Computed values

bare (10-10) surface of wurtzite ZnO, reaction Zn* + 2 HCl(g) + 2 pyridine(g) → Zn vacancy holding 2 H + ZnCl2(py)2(g) (py = pyridine) at a top Zn atom (originally bonded to 3 O), cell area 1.34 nm² by RPBE//r²SCAN+rVV10 (remark: not checked against measurements) -> ΔE_rxn per atom removed (overall reaction) -2.80 eV
otherwise H-saturated Si(001)(2×1), reaction AsH2C(CH3)3(g) → AsHC(CH3)3* + H* (dissociative adsorption) at the two atoms of one dimer (bare Ge and bare Ge), surface supercell of 2.36 nm² by transition-state theory on ωB97M-V//r²SCAN+rVV10 (remark: r2SCAN+rVV10 missed its lab check on barriers) -> log10 k (s⁻¹) for barrier crossing from the adsorbed state, 400 °C 6.1, log10 k (s⁻¹) for barrier crossing from the adsorbed state, 600 °C 7.6, log10 k (s⁻¹) for barrier crossing from the adsorbed state, 800 °C 8.6, log10 k (s⁻¹) for barrier crossing from the adsorbed state, 1000 °C 9.3